Simulation summary

4H-SiC, doped with 10^20.5 cm⁻³ Al, grown at 1725 °C with anion share 0.9 and 10^−1 bar of hydrogen | VASP (PBEsol) (remark: hydrogen from H2 or its compound with the anion, whichever gives it the lower chemical potential) | log10 of the holes per cm³ 20.50 | log10 of the compensating charge per cm³ 17.23 | supersaturation 0.226 eV
SnSe, doped with 10^18.56 cm⁻³ Na, grown at 300 °C with anion share 1 | HSE (33% exact exchange) defect energies in mass action | log10 of the holes per cm³ 18.57 | log10 of the compensating charge per cm³ 12.6 | supersaturation -0.0458 eV
SnS, doped with 10^18.8 cm⁻³ Na, grown at 350 °C with anion share 1 | VASP (PBEsol with hybrid band edges) | log10 of the holes per cm³ 18.87 | acceptor level 0.00140 eV | supersaturation -0.281 eV
crystal of GaAs with beryllium doping of 10^18 per cm³, thermally annealed at 350 °C following 1000 °C growth at anion share 0.5 under hydrogen at 10^−3.5 bar | VASP (PBEsol with hybrid band edges) | log10 of the holes per cm³ 17.96 | acceptor level 0.0202 eV | log10 of the compensating charge per cm³ 15.43 | supersaturation -1.18 eV
Si, doped with 10^17.8 cm⁻³ Ga, grown at 1200 °C | Our DFT code (r²SCAN) | log10 of the holes per cm³ 17.72 | supersaturation -1.09 eV
GaAs, doped with 10^18.05 cm⁻³ Zn, grown at 600 °C with anion share 0.7 | HSE (33% exact exchange) defect energies in mass action | log10 of the holes per cm³ 17.97 | log10 of the solubility per cm³ 19.68 | supersaturation -0.584 eV